When CH3NC(CH3)NCH2* dissociation to CH3NC(CH3)NCH* + H* at the (111) surface of nickel is calculated with rev-vdW-DF2 (remark: this method missed its lab check), the barrier height from the adsorbed reactant to the transition state is 0.57 eV and the energy of the activated complex relative to the reactant in the gas phase is -2.03 eV.
We ran optB88-vdW//rev-vdW-DF2 on the surface step [AlH2(Me-amd)]_ads → [AlH2]_ads + [Me-amd]_ads on the Ir(111) facet (Me-amd: N,N'-dimethylacetamidinate) (remark: the same calculation in rev-vdW-DF2 missed its lab check; a bond is so stretched that an adsorbate may be little more than its pieces) and found that its barrier height from the adsorbed reactant to the transition state is 0.68 eV.
When Ru(10-11): cyclo[CH(O)CHCHCHCH]* → cyclo[CCHCH(O)CHCH]* + H* is calculated with r2SCAN+rVV10//rev-vdW-DF2 (remark: the same calculation in rev-vdW-DF2 missed its lab check), the barrier height from the adsorbed reactant to the transition state is 0.60 eV.
When the reaction CH3C(CH)CH3* → CH3C(C)CH3* + H* on W(110) is calculated with optB88-vdW//rev-vdW-DF2 (remark: the same calculation in rev-vdW-DF2 missed its lab check), the barrier height from the adsorbed reactant to the transition state is 0.33 eV.
When Mo–CH2CHCH2 bond cleavage in adsorbed Mo(CH2CHCH2), giving Mo* + CH2CHCH2*, on Mo(110) is calculated with RPBE//rev-vdW-DF2, the barrier height from the adsorbed reactant to the transition state is 0.51 eV.
We ran r2SCAN+rVV10//rev-vdW-DF2 on the dissociation of adsorbed Rh(CH2CHCH2) into adsorbed Rh and adsorbed CH2CHCH2 on the Rh(111) surface at an initial oxygen coverage of 11.9 atoms/nm² (cell cross-section 1.01 nm^2) (remark: the same calculation in rev-vdW-DF2 missed its lab check on clean surfaces' barriers; the layer rearranges into a higher form than its reference, and a lower one may exist; the barrier may be too high, as the path starts above the reactants' lowest state; the slab's lower magnetic state isn't used) and found that its barrier height from the adsorbed reactant to the transition state is 2.61 eV and its reverse activation barrier from the separately adsorbed products is 1.90 eV.
We ran RPBE//rev-vdW-DF2 on the reaction hfac* → CF3C(O)CC(CF3)O* + H* on Al-terminated θ-CuAl2(001) (hfac: hexafluoroacetylacetonate) (remark: the surface itself rearranges; the saddle has no imaginary mode on a rigid slab; a much lower path may exist) and found that its barrier height from the adsorbed reactant to the transition state is 2.04 eV.
When Mo(HCl)N* → MoN* + HCl* on the Mo/N-terminated β-Mo2N(001) surface is calculated with rev-vdW-DF2 (remark: this method missed its lab check), the barrier height from the adsorbed reactant to the transition state is 0.35 eV.